Simulation summary

According to r2SCAN, Sb₂OSe₂ in #36 has a ρ of 5.793 g/cm^3, an average nearest-neighbor distance of 2.378 Å, an a of 3.924 Å, a length of lattice vector b of 15.44 Å, a lattice constant c of 7.900 Å and an average Sb nearest-neighbor distance of 2.156 Å.
At the r2SCAN level, YMgAl in P-62m shows a ρ of 3.321 g/cm^3, an average nearest-neighbor distance of 2.930 Å, an a of 7.203 Å, a lattice constant c of 4.679 Å and an average distance from the Mg site to the atoms in its nearest-neighbour shell of 3.012 Å.
According to r2SCAN, CsHO in #36 has a ρ of 4.474 g/cm^3, an average nearest-neighbor distance of 1.642 Å and an average distance from Cs to its 9 nearest neighbors of 3.075 Å.
According to r2SCAN, MnSnN₂ in #122 (remark: not the ground state) has a ρ of 5.872 g/cm^3, an average nearest-neighbor distance of 2.089 Å, an a of 4.868 Å, a lattice constant c of 9.624 Å and a ⟨d⟩ from the Mn site to its 4 NNs of 2.122 Å.
According to r2SCAN, YGaAl₃N₅ in #44 has a ρ of 4.304 g/cm^3, an average nearest-neighbor distance of 1.950 Å, an a of 3.229 Å, a length of lattice vector b of 3.229 Å, a lattice constant c of 22.91 Å and a ⟨d⟩ from the Y site to its 4 NNs of 2.205 Å.
According to PBEsol, InAs in I4/m has a ρ of 6.884 g/cm^3, an average nearest-neighbor distance of 2.759 Å, an a of 11.15 Å, a lattice constant c of 2.947 Å and a ⟨d⟩ from the As site to its 8 NNs of 2.995 Å. As measured, InAs (cubic, F-43m) has a density of 5.667 g/cm³ (300 K).
According to r2SCAN, Zr₂NbC in #187 has a ρ of 6.809 g/cm^3, an average nearest-neighbor distance of 2.474 Å, an a of 3.203 Å, a lattice constant c of 15.77 Å and a ⟨d⟩ from the Nb site to its 3 NNs of 2.206 Å.
According to r2SCAN, PbZn₄SeTe₄ in #139 has a ρ of 7.089 g/cm^3, an average nearest-neighbor distance of 2.828 Å, an a of 4.136 Å, a lattice constant c of 28.98 Å and a ⟨d⟩ from the Zn site to its 6 NNs of 2.902 Å.
According to r2SCAN, LaInO₃ in #167 has a ρ of 7.118 g/cm^3, an average nearest-neighbor distance of 2.189 Å, an a of 5.892 Å, a lattice constant c of 14.05 Å and an average distance from In to its 6 nearest neighbors of 2.151 Å.
According to PBEsol, Pd₂GeSi in #99 has a ρ of 8.865 g/cm^3, an average nearest-neighbor distance of 2.495 Å, an a of 3.409 Å, a lattice constant c of 5.052 Å and a ⟨d⟩ from the Pd site to its 8 NNs of 2.645 Å.
According to r2SCAN, Rh2IrSb in I4/mmm has a ρ of 14.11 g/cm^3, an average nearest-neighbor distance of 2.771 Å, an a of 3.985 Å, a lattice constant c of 7.701 Å and a ⟨d⟩ from the Ir site to its 12 NNs of 2.787 Å.
At the r2SCAN level, ScPS₂Se₂ in #5 shows a ρ of 3.271 g/cm^3, an average nearest-neighbor distance of 2.174 Å, an a of 8.092 Å, a length of lattice vector b of 7.659 Å, a lattice constant c of 6.300 Å and a conventional-cell β of 129.2 deg.
At the HSE06 level, NiZrF₆ in #225 (-1.5% biaxial strain in the (001) plane) shows a ρ of 3.487 g/cm^3, an average nearest-neighbor distance of 1.976 Å, a shortest Zr–neighbor distance in the first coordination shell of 1.989 Å, a longest Zr–neighbour distance in the first coordination sphere of 2.007 Å and a lattice strain perpendicular to the (001) planes of 0.432 %.
According to r2SCAN, SnSSe in #24 has a ρ of 4.127 g/cm^3, an average nearest-neighbor distance of 2.460 Å, an a of 5.938 Å, a length of lattice vector b of 6.120 Å, a lattice constant c of 10.17 Å and a ⟨d⟩ from the Sn site to its 4 NNs of 2.479 Å.
According to HSE06+D3, Al₄S₄IClBr₂ in #1 has a ρ of 2.688 g/cm^3, an average nearest-neighbor distance of 2.256 Å, an a of 7.442 Å, a length of lattice vector b of 7.390 Å, a lattice constant c of 7.847 Å and an average Cl nearest-neighbor distance of 2.085 Å.
At the PBEsol level, RbAgH₃ in #139 shows a ρ of 4.473 g/cm^3, an average nearest-neighbor distance of 1.944 Å, an a of 5.713 Å, a lattice constant c of 8.933 Å and a ⟨d⟩ from the Rb site to its 12 NNs of 2.987 Å.